Task: estimate the r2SCAN+rVV10 result for Cr(CO)6 adsorbed on amorphous HfO2 with 6.7 OH per nm² (coverage 0.84 per nm², intact) (remark: one small patch, and a learned potential made the glass).
Answer: net Bader charge of the adsorbate -0.03 e and adsorption-induced vacuum level shift -0.03 eV

Task: estimate the r2SCAN+rVV10 result for tBuCOOH adsorbed on Mo(110), with half a layer of O in threefold hollows (2×1) (adsorbed as the whole molecule, 0.89 per square nanometre).
Answer: net Bader charge of the adsorbate 0.02 e and adsorption-induced work function change -0.97 eV

Task: estimate the r2SCAN+rVV10 result for adsorption system of SH on hydroxylated Al₂O₃(0001) (α phase), 15.3 bridging OH nm^-2 (adsorbed as the whole molecule, 0.73 per square nanometre).
Answer: net Bader charge of the adsorbate -0.13 e, adsorption-induced vacuum level shift 0.39 eV and absolute value of the Hirshfeld magnetic moment on the adsorbate 0.78 μ_B

Task: estimate the r2SCAN+rVV10 result for HNMe2 adsorbed on GaN(0001), with OH on three in four of the top Ga atoms and H2O on the rest (adsorbed as the whole molecule, 0.95 per square nanometre) (remark: the slab has an unscreened polarization field; the surface is metastable, as it has a lower form; at best metastable, as a reacted form is lower in r2SCAN+rVV10).
Answer: net Bader charge of the adsorbate 0.07 e and adsorption-induced vacuum level shift -0.33 eV

Task: estimate the r2SCAN+rVV10 result for atomic H adsorbed on hydroxylated monoclinic ZrO₂(1̄11), with 4.5 bridging OH per nm² (at an adsorbate coverage of 0.75 per square nanometre) (remark: a bond of the surface opens).
Answer: net Bader charge of the adsorbate 0.61 e, adsorption-induced vacuum level shift 0.03 eV and absolute value of the Hirshfeld magnetic moment on the adsorbate 0.02 μ_B

Q: What does rev-vdW-DF2 give for CCCCC adsorbed on Al/Ir-terminated IrAl(110)?
A: The net Bader charge of the adsorbate is -1.54 e, the work function change upon adsorption at one adsorbate per 1.02 nm² is -0.07 eV and the maximum harmonic vibrational wavenumber of the adsorbate is 1735 cm-1.

Task: estimate the rev-vdW-DF2 result for Co(CH₃N(CH₂)CH₂CH₂N(CH₃)CH₃) on the Al/Co-terminated CoAl(110) surface.
Answer: net Bader charge of the adsorbate -0.44 e, work function change upon adsorption at one adsorbate per 0.91 nm² -2.18 eV and maximum harmonic vibrational wavenumber of the adsorbate 3032 cm-1

Q: What does rev-vdW-DF2 give for PF₃ on the Al/Ni-terminated (110) surface of NiAl at an initial Al(CH₃) coverage of 4.9 nm⁻² (lateral cell area: 1.64 nm²)?
A: The net Bader charge of the adsorbate is -0.24 e, the work function change upon adsorption, ΔΦ is 0.14 eV and the maximum harmonic vibrational wavenumber of the adsorbate is 774 cm-1.

Q: What does r2SCAN+rVV10 give for tricarbonyl(2,3-dimethylbutadiene)ruthenium adsorbed on 4H-SiC(0001), with one OH on each top Si atom (adsorbed as the whole molecule, 1.02 per square nanometre) (remark: an idealized termination)?
A: The net Bader charge of the adsorbate is 0.00 e and the adsorption-induced vacuum level shift is 0.06 eV.

Task: estimate the r2SCAN+rVV10 result for atomic H adsorbed on Si(111), with one CH3 on each top Si atom (at an adsorbate coverage of 0.87 per square nanometre) (remark: the gap nearly closes, so it's sensitive to the cell and method; at best metastable, as a reacted form is lower in r2SCAN+rVV10; a bond of the surface opens; some Bader basins are ill defined).
Answer: net Bader charge of the adsorbate -0.73 e

Q: What does rev-vdW-DF2 give for chain-C6 adsorbed on Si-terminated tetragonal WSi2(112) (chain-C6: a chain of bare carbon atoms)?
A: The net Bader charge of the adsorbate is -5.94 e, the work function change upon adsorption at one adsorbate per 1.24 nm² is -0.08 eV and the maximum harmonic vibrational wavenumber of the adsorbate is 1299 cm-1.

Q: What does rev-vdW-DF2 give for CHC(O)CO_ads on copper (111)?
A: The net Bader charge of the adsorbate is -0.67 e, the work function change upon adsorption at one adsorbate per 0.9 nm² is 0.83 eV and the maximum harmonic vibrational wavenumber of the adsorbate is 2842 cm-1.

Q: What does rev-vdW-DF2 give for acac adsorbed on Al/Rh-terminated RhAl(110) (acac: acetylacetonate)?
A: The net Bader charge of the adsorbate is -1.28 e, the work function change upon adsorption at one adsorbate per 1.01 nm² is -0.88 eV and the maximum harmonic vibrational wavenumber of the adsorbate is 3049 cm-1.

Task: estimate the rev-vdW-DF2 result for Cl* on Rh(111) with 6.0 pre-adsorbed Cl* per nm² (lateral cell area: 1.01 nm²).
Answer: net Bader charge of the adsorbate -0.36 e, work function change upon adsorption, ΔΦ 0.20 eV and maximum harmonic vibrational wavenumber of the adsorbate 248 cm-1

Task: estimate the rev-vdW-DF2 result for Ru(acac)2(CO) adsorbed on Ru(10-11) (acac: acetylacetonate) (remark: some starts fell apart, so it may be short-lived).
Answer: net Bader charge of the adsorbate -1.58 e, work function change upon adsorption at one adsorbate per 1.59 nm² -0.93 eV and maximum harmonic vibrational wavenumber of the adsorbate 3046 cm-1

Task: estimate the rev-vdW-DF2 result for CH₃NCH/C49-TiSi₂(021) (Si-terminated, a < c < b).
Answer: net Bader charge of the adsorbate -0.80 e, work function change upon adsorption at one adsorbate per 1.36 nm² -0.55 eV and maximum harmonic vibrational wavenumber of the adsorbate 3005 cm-1

Task: estimate the r2SCAN+rVV10 result for CH₄ adsorbed on OH-terminated amorphous InGaZnO₄ (6.9 OH nm⁻²) (adsorbed as the whole molecule, 0.86 per square nanometre) (remark: one small patch, and a learned potential made the glass; the surface is metastable, as it has a lower form).
Answer: net Bader charge of the adsorbate 0.00 e and adsorption-induced vacuum level shift 0.09 eV

Q: What does rev-vdW-DF2 give for CH₃C(C)C(CH)CH₃ adsorbed at the Ru/Si-terminated (110) face of CsCl-type RuSi?
A: The net Bader charge of the adsorbate is -1.81 e, the work function change upon adsorption at one adsorbate per 0.97 nm² is -1.04 eV and the maximum harmonic vibrational wavenumber of the adsorbate is 3038 cm-1.

Q: What does rev-vdW-DF2 give for SiH2OC(CH3)(CHC(CH3)(O)) adsorbed on Co/Si-terminated CoSi2(110)?
A: The net Bader charge of the adsorbate is -1.77 e, the work function change upon adsorption at one adsorbate per 1.21 nm² is -0.74 eV and the maximum harmonic vibrational wavenumber of the adsorbate is 3032 cm-1.

Q: What does rev-vdW-DF2 give for CHCCHC_ads on iridium (211)?
A: The net Bader charge of the adsorbate is -0.70 e, the work function change upon adsorption at one adsorbate per 1.09 nm² is -0.42 eV and the maximum harmonic vibrational wavenumber of the adsorbate is 3029 cm-1.

Q: What does rev-vdW-DF2 give for Zr(CH3NCH2)(N(CH3)2)3 adsorbed on Si-terminated ZrSi2(021) (axes c < a < b)?
A: The net Bader charge of the adsorbate is -1.25 e, the work function change upon adsorption at one adsorbate per 1.53 nm² is -1.41 eV and the maximum harmonic vibrational wavenumber of the adsorbate is 3010 cm-1.

Q: What does r2SCAN+rVV10 give for SiMe3(NEt2) adsorbed on dried amorphous SiO2, with strained, exposed Si and 1.4 free OH per nm² (coverage 0.69 per nm², intact) (remark: one small patch, and a learned potential made the glass; the surface is metastable, as it has a lower form)?
A: The net Bader charge of the adsorbate is 0.09 e and the adsorption-induced vacuum level shift is -1.21 eV.

Task: estimate the rev-vdW-DF2 result for the Mo₂N(001) slab (β phase, Mo/N termination) with MoF₂ adsorbed.
Answer: net Bader charge of the adsorbate -0.69 e, work function change upon adsorption at one adsorbate per 1.08 nm² 0.01 eV and maximum harmonic vibrational wavenumber of the adsorbate 498 cm-1

Task: estimate the r2SCAN+rVV10 result for SiHCl₃ on 2×1-reconstructed Si₀.₅Ge₀.₅(100) with both atoms of each dimer capped by one Cl (adsorbed as the whole molecule, 0.82 per square nanometre) (remark: one random arrangement of the alloy).
Answer: net Bader charge of the adsorbate 0.00 e and adsorption-induced vacuum level shift 0.23 eV